{"formula": "AlN", "case": "Zr_Al–S_N pair, charge 0, spin 1, about C3v symmetry, nucleus: S with 3 Al at 2.19 Å and 1 Zr at 2.43 Å, part of the defect, 2.43 Å from the atom with the most spin", "xc": "r2SCAN on HSE06 geometries", "remark": "the isotropic part lacks core polarization", "isotropic hyperfine parameter a for ³³S [MHz]": -11.0, "³³S axial hyperfine coupling constant b (where A∥ = a + 2b) [MHz]": -0.54}
{"formula": "4H-SiC", "case": "S_C–C_Si pair, 4H polytype, charge +1, spin 1/2, on the hexagonal site of C and the quasi-cubic site of Si, about Cs symmetry, nucleus: S with 3 Si at 2.13 to 2.15 Å, part of the defect, 2.45 Å from the atom with the most spin", "xc": "PBEsol on HSE06 geometries", "remark": "the isotropic part lacks core polarization", "isotropic hyperfine parameter a for ³³S [MHz]": 44.0, "³³S axial hyperfine coupling constant b (where A∥ = a + 2b) [MHz]": 1.75}
{"formula": "monoclinic HfO2", "sg": "P21/c, No. 14", "case": "Cu_i–S_O pair, charge +2, spin 1/2, on the O site with 3 Hf at a mean 2.08 Å, about C1 symmetry, nucleus: S with 1 Cu at 2.25 Å and 3 Hf at 2.40 to 2.49 Å, part of the defect, 2.25 Å from the atom with the most spin", "xc": "HSE06 hybrid DFT", "remark": "the isotropic part lacks core polarization", "isotropic hyperfine parameter a for ³³S [MHz]": 6.73, "³³S axial hyperfine coupling constant b (where A∥ = a + 2b) [MHz]": 15.7}